Simulation summary

crystal  space group  method  result
InTaCl₆  R3̄m, rhombohedral  r2SCAN+rVV10  average Bader volume of In 29.8 Å3; average Bader volume of Ta 10.7 Å3; average Bader volume of Cl 29.2 Å3
HgAuI3  P-1  r2SCAN+rVV10  average Bader volume of Hg 26.4 Å3; average Bader volume of Au 29.7 Å3; average Bader volume of I 42.6 Å3
C9H14N2O6  P21  r2SCAN+rVV10  average Bader volume of C 7.8 Å3; average Bader volume of H 4.6 Å3; average Bader volume of O 16.3 Å3; average Bader volume of N 12.6 Å3
ScPtGaGe  Cmc2₁, orthorhombic  r2SCAN  average Bader volume of Sc 11.4 Å3; average Bader volume of Pt 23.2 Å3; average Bader volume of Ga 15.2 Å3; average Bader volume of Ge 17.9 Å3